First-principles data

At the r²SCAN+rVV10 level, the reaction B-O + HCl → B-Cl + H-O of one molecule with one B-O bond in BPSG dielectric containing three boron and two phosphorus atoms per 14 silicon atoms (represented by Si28B6P4O75) (transition-state structure at a typical bond of length 1.38 Å, where the B under attack has 3 O neighbors and the departing O has 1 B and 1 P, at 142° to the bond) (remark: the glass is a bond-switching model) shows a Bader charge of the attacked B of 2.38 e, a Bader charge of the leaving O of -1.51 e, a Bader charge of the molecule's Cl of -0.64 e and a Bader charge of the transferred H of 0.62 e.
According to r²SCAN+rVV10, the reaction B-C + NH3 → B-NH2 + H-C of one molecule with one B-C bond in a-SiBCN (8 at.% H, Si28B24N54C8H10 supercell) (at one 1.64 Å bond picked for a low transition state and for a low product, with the attacked B bonded to 1 N and 2 C, and the leaving C to 2 B and 2 Si at angles of 91°, 117° and 121° to the bond, with the molecule beside it, before it reacts) (remark: the glass is a bond-switching model) has a Bader charge of the attacked B of 1.93 e, a Bader charge of the leaving C of -2.52 e, a Bader charge of the molecule's N of -1.44 e and a Bader charge of the transferred H of 0.48 e.
At the r²SCAN+rVV10 level, the reaction B-O + HF → B-F + H-O of one molecule with one B-O bond in B-doped silica glass with B/Si = 4/15 (simulated as Si30B8O72) (at one 1.36 Å bond picked as typical, with the attacked B bonded to 3 O, and the leaving O to 1 B and 1 Si at an angle of 125° to the bond, before the molecule comes) (remark: the glass is a bond-switching model) shows a Bader charge of the attacked B of 2.42 e and a Bader charge of the leaving O of -1.61 e.